Calculated properties

The etch step *InBr + Br2(g) → *InBr-Br + Br (on 1 As), where Br is shared with In (Br2 splitting its Br-Br bond; once the site has reacted with 1 Br2) on bare InAs(110) (1.57 nm² cell) was studied in rev-vdW-DF2//r2SCAN+rVV10 (remark: not checked against measurements), where its adsorption energy before reaction (negative if bound) equals -0.96 eV.

an isolated Na atom on 2×1-reconstructed Si(100) with each dimer atom capped by one Cl was studied in HSE06//r2SCAN+rVV10 (remark: the same calculation in r2SCAN+rVV10 missed its lab check on barriers; may depend on the cell and k-mesh), where its hopping diffusion barrier in the easiest direction equals 0.560 eV.

One Ar atom in SnO2 (amorphous) (most stable location in one simulation box, center-to-nearest-atom distance in undisturbed glass: 1.93 Å, shortest contact: Ar···O 2.56 Å) was studied in rev-vdW-DF2 on r2SCAN+rVV10 geometries (remark: not checked against measurements; a learned potential made the glass), where its solution energy (from the free gas, negative if bound) equals 2.30 eV.

Within harmonic transition-state theory on rev-vdW-DF2, CCO* → CO* + C* on O/Mo(321) (O precoverage = 18.9 nm⁻²) (surface cell area 1.11 nm²) (remark: this method missed its lab check on clean surfaces' barriers; the surface itself rearranges; the layer rearranges into a higher form than its reference, and a lower one may exist; an adsorbed state may be short-lived; the layer has a lower arrangement that the search missed; counts from the reactant's rearranged layer; may include a further rebuilding of the surface) is found to have a log10 of the backward rate constant in s⁻¹ (300 °C, per site at unit coverages) of -20.6.

Al at the Zn position neighboring a S vacancy (Al(Zn)–V(S)) in zincblende ZnS (ground-state structure at each charge state q) was studied in HSE06 (remark: the pair may not be bound; not checked against measurements), where its transition level above the valence band top at a hydrostatic volume change of -1.5% (+3/+1) equals 1.005 eV, its transition level above the valence band top at a hydrostatic volume change of +1.5% (+3/+1) equals 1.258 eV, its transition level above the valence band top at -2% biaxial strain in the (001) plane in the most favourable orientation (+3/+1) equals 0.901 eV, its transition level above the valence band top at +2% biaxial strain in the (001) plane in the most favourable orientation (+3/+1) equals 1.162 eV, its transition level above the valence band top at -1% strain under uniaxial stress along [110] in the most favourable orientation (+3/+1) equals 1.033 eV and its transition level above the valence band top at +1% strain under uniaxial stress along [110] in the most favourable orientation (+3/+1) equals 1.139 eV.

the association complex formed by CoCl2 and SiH(CH3)3 in the gas phase before they exchange ligands to yield CoHCl and SiCl(CH3)3 (S = 3/2) was studied in ωB97X-D3(BJ), where its Co-Cl distance (bond that the reaction breaks) equals 2.16 Å, its Co-Cl Mayer bond order (bond that the reaction breaks) equals 0.96, its Si-H distance (bond that the reaction breaks) equals 1.55 Å, its Si-H Mayer bond order (bond that the reaction breaks) equals 0.63, its Co-H distance (bond that the reaction forms) equals 1.78 Å and its Co-H Mayer bond order (bond that the reaction forms) equals 0.32.

The reaction O-H* + GaMe3 → O-GaMe2* + CH4 (first ligand exchange) on hydroxylated wurtzite ZnO(10-10) with 3.0 terminal OH, 3.0 bridging OH and 3.0 H2O per nm² (1.34 nm² surface cell) was studied in transition-state theory on ωB97M-V//r2SCAN+rVV10 (remark: r2SCAN+rVV10 missed its lab check on barriers), where its log10 of the rate of crossing the barrier in s⁻¹ (from the gas at 1 Torr, per free site, 100 °C) equals 2.5, its log10 of the rate of crossing the barrier in s⁻¹ (from the gas at 1 Torr, per free site, 200 °C) equals 2.0, its log10 of the rate of crossing the barrier in s⁻¹ (from the gas at 1 Torr, per free site, 300 °C) equals 1.7, its log10 of the rate of crossing the barrier in s⁻¹ (from the gas at 1 Torr, per free site, 400 °C) equals 1.5, its log10 of the rate constant of crossing the barrier in s⁻¹ (from the adsorbed state, 100 °C) equals 2.6 and its log10 of the rate constant of crossing the barrier in s⁻¹ (from the adsorbed state, 200 °C) equals 4.8.

An ordered monolayer of the thiol C11H22S (R-SH → RS* + ½ H2, R = undec-10-enyl) on bare TiN(100) (4.48 molecules per nm², 2 per cell) was studied in rev-vdW-DF2 (remark: not checked against measurements), where its reaction energy per molecule (from the uncoated surface and the gas, negative if favourable) equals -1.98 eV, its reaction energy per area (from the uncoated surface and the gas, negative if favourable) equals -8.9 eV/nm² and its work function of the uncoated surface equals 3.19 eV.

P on the Ga site (P(Ga)) in zincblende GaP (charge -1, spin 1/2, about C3v symmetry, nucleus: P with 3 P at 2.29 to 2.30 Å, part of the defect and with the most spin) was studied in r2SCAN on HSE06 geometries, where its net spin on the atom (in its Voronoi cell) equals 0.297 electrons.

An O atom (bonded to 3 Al at 1.79 to 1.97 Å; 2.6 Å from the defect's centre; 3.8 Å into the amorphous Al2O3 from the electrode's outer plane) at F on O's site (2.1 Å into the amorphous Al2O3 from the electrode's outer plane) in a stack of amorphous Al2O3 between TaN(001) electrodes with 4.8 more O per nm² was studied in PBEsol ΔSCF on r2SCAN geometries (remark: atoms' shifts narrowly missed their lab check; one small model of the interface; the stack has a lower, rebuilt form; the oxide's binding energies are probably too high), where its core-level O 1s binding energy (from the Fermi level, calibrated to one measured line) equals 532.04 eV.

one Hf atom on free-standing monolayer h-BN with a four-atom hole (one N and its three neighbours) whose 6 rim atoms are replaced by O was studied in RPBE on r2SCAN+rVV10 geometries (remark: the same calculation in r2SCAN+rVV10 missed its lab check), where its binding energy (at its deepest site, against the free atom, positive if bound) equals 0.54 eV, its energy relative to the free atom (at the transition state for passing through) equals 0.08 eV, its energy relative to an adatom on the pristine sheet (at its deepest site) equals -0.42 eV and its energy relative to an adatom on the pristine sheet (at the transition state for passing through) equals 0.20 eV.

Within HSE06 on r2SCAN geometries, SrTiO3 in the cubic Pm-3m structure with 12.5% of the Ti atoms replaced by Ta (2.1×10²¹ cm⁻³) (periodically repeated neutral dopants, lattice constants fixed at the undoped r2SCAN values, no SOC) (remark: not checked against measurements; forms that distort the whole host were lower) is found to have a mean energy of the second-lowest majority-spin Ta d level in the conduction band (above the valence band edge) of 6.75 eV, a bottom of the second-lowest majority-spin Ta d level in the conduction band (above the valence band edge) of 6.74 eV, a top of the second-lowest majority-spin Ta d level in the conduction band (above the valence band edge) of 6.76 eV, a filling of the second-lowest majority-spin Ta d level in the conduction band of 0.0 % and a share on Ta of the second-lowest majority-spin Ta d level in the conduction band of 49 %.

Within TASK, V_O defect in the interface region of a-Al2O3 on a-SiO2 (a-Al2O3 side of interface 1, d = 1.2 Å) (remark: one site in one model; the defect moves or rebonds away from this site; the same calculation in HSE06 missed its lab check) is found to have a transition level above valence band of amorphous Al2O3 (0/-2) of 4.24 eV.

Within r2SCAN ΔSCF on r2SCAN+rVV10 geometries, a surface Ta atom (bonded to 5 N, and to Cl and Mo of the adsorbate; 0.4 Å below the adsorbate-free surface's top heavy atom; one of 2 alike) beside intact adsorbed MoCl5 on distorted cubic TaN(100) without adsorbates (surface coverage 0.65 nm⁻²) (remark: its lab check passed, but had no case like this; the thin slab distorts; the surface is metastable, as it has a lower form; may be in another magnetic state; the slab is probably too thin, so it may be 0.4 eV off) is found to have a core-level Ta 4f7/2 binding-energy shift (relative to the substrate's own line) of 0.09 eV, an initial-state part of the Ta 4f7/2 shift (relative to the substrate's own line) of -0.04 eV and a final-state (screening) part of the Ta 4f7/2 shift (relative to the substrate's own line) of 0.13 eV.

Within r2SCAN + T-matrix, an interstitial F atom (F(i)) in c-BN (q = +1) (remark: not checked against measurements; the defect's scattering is probably a little low; a charged defect's resonance can depend on the cell's size) is found to have a lowest resonant phonon-scattering frequency (sharp or broad, from the scattering phase shifts) of 4.3 THz.

CHCHCH adsorbate on delta-Ni2Si(100) indexed with b < a < c, Ni termination, precovered with Si at 15.3 nm⁻² (surface cell area 1.05 nm²) was studied in r2SCAN+rVV10//rev-vdW-DF2 (remark: the same calculation in rev-vdW-DF2 missed its lab check on clean surfaces), where its formation energy (against CH4(g) and H2(g)) equals 3.32 eV and its change in adsorption energy from the clean surface (positive if weaker) equals -0.05 eV.

Within HSE06 on r2SCAN geometries, a Ga atom (bonded to 5 O; 2.42 Å from the defect) at interstitial H (charge -1; as H on metal; nearest metals Ga at 1.6 Å, Ga at 2.3 Å, Ga at 2.4 Å, Ga at 2.9 Å and In at 3.2 Å) in amorphous In-Ga oxide (In:Ga = 1:5) (remark: such values missed their lab check; a learned potential made the glass; usually not the lowest form at this charge) is found to have a quadrupole coupling C_Q of ⁷¹Ga of 20.9 MHz.

Within HSE06 (relaxed in HSE06) + transition-state theory with r2SCAN prefactors, a molecule of N2 occupying an interstice in an amorphous oxide of In and Zn in the atomic ratio 1:2 (sites beside voids, averaged) (remark: a learned potential made the glass; not checked against measurements; a lower hop is often missed; one hop doesn't show how mobile it is) is found to have a log10 of the lowest-barrier hop's rate per second (charge 0, N2 moves to another place, at 100 °C) of -9.6, a log10 of the lowest-barrier hop's rate per second (charge 0, N2 moves to another place, at 250 °C) of -3.1 and a log10 of the lowest-barrier hop's rate per second (charge 0, N2 moves to another place, at 400 °C) of 0.5.

Within RPBE//rev-vdW-DF2, the reaction CH2OH* → CH2* + OH* on Rh(100) is found to have an activation barrier from the adsorbed reactant of 0.82 eV.

Pt at the Ta position (Pt(Ta)) in B1 TaC was studied in PBEsol (remark: not checked against measurements), where its relaxation volume equals 0.8 Å³, its slope of the formation energy with tensile biaxial strain in the (001) plane equals -30 meV/% and its slope of the formation energy with tensile strain under uniaxial stress along [100] equals -13 meV/%.

aqueous [Ba(C2H6O7P2)(H2O)7] (tricapped trigonal prismatic, singlet, ligand bound by 2 phosphoryl O, protonated at alcohol O and phosphoryl O ×2; ligand, in any protonation state: 1-hydroxyethane-1,1-diphosphonate) was studied in B3LYP-D4/C-PCM with 12 explicit outer waters, where its mean bond length from Ba to the ligand's phosphoryl O equals 2.756 Å, its mean bond length from Ba to water equals 2.919 Å, its number of hydrogen bonds donated to the outer waters equals 10 and its number of hydrogen bonds accepted from the outer waters equals 10.

Within r²SCAN, Al diffusion along the (10-11)[1-210] symmetric tilt grain boundary in hcp Ru (remark: this method missed its lab check) is found to have an activation energy including any defect formation (along [1-210]) of 3.86 eV, an activation energy including any defect formation (along [10-1-2]) of 4.49 eV, an activation energy in the easiest direction minus the bulk's of -0.89 eV and an activation energy in the easiest direction minus the bulk's, plus the segregation energy of -1.40 eV.

Within RPBE, diffusion of the interstitial F along the Σ11 (113)[1-10] symmetric tilt grain boundary in L12 Al3Sc (remark: not checked against measurements) is found to have a migration barrier (along [1-10]) of 0.81 eV, a migration barrier (along [33-2]) of 1.19 eV, a migration barrier in the easiest direction minus the bulk's of 0.32 eV and a migration barrier in the easiest direction minus the bulk's, plus the segregation energy of -0.85 eV.

Within HSE06, N at the C position neighboring O at the C position (N(C)–O(C)) in 4H-SiC [P63mc] (C(h)–C(h) pair, M = 1 μB (q = +2), M = 0 μB (q = +1), metastable at q = +1) (remark: the pair isn't bound at some charges) is found to have a transition level above valence band (+2/+1) of 1.78 eV and a transition level below conduction band (+2/+1) of 1.36 eV.